crystal, case, theory, remark, result
a 4-layer stack of WSe2 in AbA CaC AcA CbC stacking, "sites lettered from the bottom, anions in capitals", optB86b-vdW, not checked against measurements, "ΔV (electrostatic potential averaged over atomic sites, layer 2 − layer 1, counted from the bottom) 57.5 mV; ΔV (electrostatic potential averaged over atomic sites, layer 3 − layer 2, counted from the bottom) 0.0 mV; ΔV (electrostatic potential averaged over atomic sites, layer 4 − layer 3, counted from the bottom) -57.5 mV"
6-layer stack of BN in Ab Bc Ca Ab Bc Ca stacking, "sites lettered from the bottom, anions in capitals", DFT (LDA), not checked against measurements, "ΔV (electrostatic potential averaged over atomic sites, layer 2 − layer 1, counted from the bottom) 163.3 mV; ΔV (electrostatic potential averaged over atomic sites, layer 3 − layer 2, counted from the bottom) 147.8 mV; ΔV (electrostatic potential averaged over atomic sites, layer 4 − layer 3, counted from the bottom) 147.8 mV; ΔV (electrostatic potential averaged over atomic sites, layer 5 − layer 4, counted from the bottom) 147.8 mV; ΔV (electrostatic potential averaged over atomic sites, layer 6 − layer 5, counted from the bottom) 131.4 mV"
4L WS2 in the AbA/CaC/AbA/BcB stacking sequence, "sites lettered from the bottom, anions in capitals", rev-vdW-DF2 with spin-orbit coupling, not checked against measurements, "ΔV (electrostatic potential averaged over atomic sites, layer 2 − layer 1, counted from the bottom) 67.9 mV; ΔV (electrostatic potential averaged over atomic sites, layer 3 − layer 2, counted from the bottom) -60.2 mV; ΔV (electrostatic potential averaged over atomic sites, layer 4 − layer 3, counted from the bottom) -68.4 mV"
4-layer stack of InSe in AbbA BccB CaaC AbbA stacking, "sites lettered from the bottom, anions in capitals", rev-vdW-DF2 with spin-orbit coupling, not checked against measurements, "ΔV (electrostatic potential averaged over atomic sites, layer 2 − layer 1, counted from the bottom) 13.0 mV; ΔV (electrostatic potential averaged over atomic sites, layer 3 − layer 2, counted from the bottom) -6.2 mV; ΔV (electrostatic potential averaged over atomic sites, layer 4 − layer 3, counted from the bottom) -28.0 mV"
4L MoS2 in the AbA/CaC/AcA/CbC configuration, "sites lettered from the bottom, anions in capitals", r2SCAN+rVV10, not checked against measurements, "ΔV (electrostatic potential averaged over atomic sites, layer 2 − layer 1, counted from the bottom) 61.6 mV; upward e⁻ transfer (layer 1 → layer 2) -1.78 ×10¹² cm⁻²; ΔV (electrostatic potential averaged over atomic sites, layer 3 − layer 2, counted from the bottom) 0.0 mV; upward e⁻ transfer (layer 2 → layer 3) 0.00 ×10¹² cm⁻²; ΔV (electrostatic potential averaged over atomic sites, layer 4 − layer 3, counted from the bottom) -61.6 mV; upward e⁻ transfer (layer 3 → layer 4) 1.78 ×10¹² cm⁻²"
a 4-layer stack of MoSe2 in AbA BcB CaC BcB stacking, "sites lettered from the bottom, anions in capitals", optB86b-vdW, not checked against measurements, "ΔV (electrostatic potential averaged over atomic sites, layer 2 − layer 1, counted from the bottom) -42.2 mV; ΔV (electrostatic potential averaged over atomic sites, layer 3 − layer 2, counted from the bottom) -49.7 mV; ΔV (electrostatic potential averaged over atomic sites, layer 4 − layer 3, counted from the bottom) 39.4 mV"
5-layer stack of H-MoTe2 in AbA CaC AbA CaC AbA stacking, "sites lettered from the bottom, anions in capitals", rev-vdW-DF2 with spin-orbit coupling, not checked against measurements, "ΔV (electrostatic potential averaged over atomic sites, layer 2 − layer 1, counted from the bottom) 62.2 mV; ΔV (electrostatic potential averaged over atomic sites, layer 3 − layer 2, counted from the bottom) -51.7 mV; ΔV (electrostatic potential averaged over atomic sites, layer 4 − layer 3, counted from the bottom) 51.7 mV; ΔV (electrostatic potential averaged over atomic sites, layer 5 − layer 4, counted from the bottom) -62.2 mV"